Computed values

1. ordered Si₀.₅Ge₀.₃Sn₀.₂ (R3m), at 4 GPa: HSE06 (remark: doubtful) calculated smallest direct gap 0.314 eV